Calculated properties

We ran rev-vdW-DF2 on adsorbed Al(C2H5)3 on Al3Sc(111) (mixed Al/Sc termination, I precoverage 5.2 nm⁻²) (A = 1.16 nm²) (remark: this method missed its lab check on clean surfaces; it binds differently on the clean surface) and found that its E_ads − E_ads(clean surface), positive if weaker is 0.71 eV.